CuInP2S6-type monolayer of CuInP2Se6 at the transition state of uniform reversal with its dipole opposite to the polar form's, the polar form is taken with its dipole pointing up, in an applied vertical field D/ε0, positive upward, atoms held fixed
functional: LDA
remark: not checked against measurements
energy relative to its polar form at -2 V/nm: 40.69 meV per 10-atom cell
energy relative to its polar form at -1 V/nm: 47.81 meV per 10-atom cell
energy relative to its polar form at -0.4 V/nm: 52.14 meV per 10-atom cell
energy relative to its polar form at 0 V/nm: 55.05 meV per 10-atom cell
energy relative to its polar form at 0.4 V/nm: 57.98 meV per 10-atom cell
energy relative to its polar form at 1 V/nm: 62.41 meV per 10-atom cell